{"formula": "AgCuLa₂Mg₂P₄", "sg": "Cm", "xc": "DFT (LDA)", "remark": "doubtful: it includes the strain energy of another functional's geometry", "energy of mixing from MgLaCuP2 and MgLaAgP2 in the P3m1 structure [meV/atom]": 0.096}